{"compound": "Nb₄AuAlC₂(11-20)", "space_group": "P-6m2, No. 187", "system": "d_slab = 6.2 Å", "method": "DFT-HSE06", "remark": "doubtful: the cells may differ in a second way, such as a distortion that only some of them made, so their differences needn't come from the stated change", "density of states N(E) averaged over approximately EF ± 0.2 eV [states/eV per atom]": 0.384}
{"compound": "Sr2Pt2In", "space_group": "C2/c", "system": "(010) surface, 11.9 Å film", "method": "DFT-HSE06", "density of states N(E) averaged over approximately EF ± 0.2 eV [states/eV per atom]": 0.341}
{"compound": "CuAu₅Sn₄(110)", "space_group": "I4, No. 79", "system": "d_slab = 17.8 Å", "method": "r2SCAN+SOC", "density of states N(E) averaged over approximately EF ± 0.2 eV [states/eV per atom]": 0.393}
{"compound": "Sc₃Se₂S(100)", "space_group": "Immm, No. 71", "system": "d_slab = 7.5 Å", "method": "DFT-r2SCAN", "density of states N(E) averaged over approximately EF ± 0.2 eV [states/eV per atom]": 0.613}
{"compound": "WPd5Cu4", "space_group": "P4/mmm", "system": "(101) surface, 11.0 Å film", "method": "LDA (VWN)", "density of states N(E) averaged over approximately EF ± 0.2 eV [states/eV per atom]": 0.689}
{"compound": "Sr₂Pt₃Zn₆", "system": "film, in (10-10) orientation,, ca. 13 Å thick, in the ordered crystal's own setting, outermost Pt sites occupied by Pd", "method": "DFT-HSE06", "density of states N(E) averaged over approximately EF ± 0.2 eV [states/eV per atom]": 0.361}
{"compound": "ZnBi₂O₆", "space_group": "P-31m, No. 162", "method": "DFT (LDA)", "density of states N(E) averaged over approximately EF ± 0.2 eV [states/eV per atom]": 0.335}
{"compound": "MoPd₂(001)", "space_group": "Cmcm, No. 63", "system": "d_slab = 11.1 Å", "method": "DFT-PBEsol", "density of states N(E) averaged over approximately EF ± 0.2 eV [states/eV per atom]": 0.805}
{"compound": "CaPdZn₂Ge(100)", "space_group": "Imm2, No. 44", "system": "d_slab = 6.2 Å", "method": "DFT-PBEsol", "remark": "doubtful: the cell's symmetry or starting geometry may have kept it from a lower structure", "density of states N(E) averaged over approximately EF ± 0.2 eV [states/eV per atom]": 0.524}
{"compound": "VMoAs₄", "space_group": "Cm, No. 8", "method": "DFT-r2SCAN", "density of states N(E) averaged over approximately EF ± 0.2 eV [states/eV per atom]": 0.496}
{"compound": "LuSn2", "space_group": "Cmcm", "system": "(001) surface, 10.6 Å film", "method": "DFT-PBEsol", "density of states N(E) averaged over approximately EF ± 0.2 eV [states/eV per atom]": 0.666}
{"compound": "Ti₃C₂N(010)", "space_group": "Immm, No. 71", "system": "d_slab = 4.3 Å", "method": "DFT-r2SCAN", "density of states N(E) averaged over approximately EF ± 0.2 eV [states/eV per atom]": 0.300}
{"compound": "Zr₂RhAu₆", "space_group": "C2/m, No. 12", "method": "DFT-PBEsol", "density of states N(E) averaged over approximately EF ± 0.2 eV [states/eV per atom]": 0.400}
{"compound": "Ni₄Au₂Si₇", "system": "film, in (001) orientation,, ≈8 Å thick, Ni → Pt substitution at the outermost Ni sites", "method": "DFT-PBEsol", "density of states N(E) averaged over approximately EF ± 0.2 eV [states/eV per atom]": 0.385}
{"compound": "UHg₂(11-20)", "space_group": "P6/mmm, No. 191", "system": "d_slab = 5.1 Å", "method": "DFT (LDA)", "density of states N(E) averaged over approximately EF ± 0.2 eV [states/eV per atom]": 2.608, "spin polarization ratio near the Fermi energy [%]": 55.94, "largest local magnetic moment (spin contribution) [μ_B]": 2.613}
{"compound": "Zr₈Si(001)", "space_group": "I4/mmm, No. 139", "system": "d_slab = 6.3 Å", "method": "DFT-r2SCAN", "density of states N(E) averaged over approximately EF ± 0.2 eV [states/eV per atom]": 1.095}
{"compound": "NbNiAs", "space_group": "Pnma", "system": "(100) surface, 12.5 Å film", "method": "DFT-r2SCAN", "density of states N(E) averaged over approximately EF ± 0.2 eV [states/eV per atom]": 0.620}
{"compound": "HfMoSi4", "space_group": "P4/mmm", "system": "(110) surface, 9.1 Å film", "method": "DFT-r2SCAN", "density of states N(E) averaged over approximately EF ± 0.2 eV [states/eV per atom]": 0.480}
{"compound": "Y₆BSe₃S₂(010)", "space_group": "C2/m, No. 12", "system": "d_slab = 11.7 Å", "method": "rev-vdW-DF2", "density of states N(E) averaged over approximately EF ± 0.2 eV [states/eV per atom]": 0.532}
{"compound": "Hf₅MoFe₄(110)", "space_group": "P4/mmm, No. 123", "system": "d_slab = 6.6 Å", "method": "r2SCAN+rVV10", "density of states N(E) averaged over approximately EF ± 0.2 eV [states/eV per atom]": 0.979, "spin polarization ratio near the Fermi energy [%]": -35.29, "largest local magnetic moment (spin contribution) [μ_B]": 2.476}
{"compound": "CrB-type manganese monoboride(001)", "system": "d_slab = 8.8 Å", "method": "DFT-HSE06", "density of states N(E) averaged over approximately EF ± 0.2 eV [states/eV per atom]": 0.222, "spin polarization ratio near the Fermi energy [%]": -6.75, "largest local magnetic moment (spin contribution) [μ_B]": 3.500}
{"compound": "Ta₂Te₃", "space_group": "C2/m, No. 12", "system": "nanosheet, N = 2 layers", "method": "DFT-PBEsol", "density of states N(E) averaged over approximately EF ± 0.2 eV [states/eV per atom]": 0.408}
{"compound": "UMoC₂(100)", "space_group": "Pnma, No. 62", "system": "d_slab = 11.2 Å", "method": "DFT-r2SCAN", "density of states N(E) averaged over approximately EF ± 0.2 eV [states/eV per atom]": 1.113}
{"compound": "Ta₃In", "space_group": "P4/mmm, No. 123", "method": "DFT (LDA)", "density of states N(E) averaged over approximately EF ± 0.2 eV [states/eV per atom]": 0.574, "⟨vF⟩ [10⁵ m/s]": 3.532}